{"compound": "TiNb2B6", "space_group": "#166", "method": "r²SCAN", "remark": "doubtful: it includes the strain energy of another functional's geometry", "energy of mixing ΔE_mix (reference states: TiB2 and NbB2, both in space group P6/mmm) [meV per atom]": -19.75}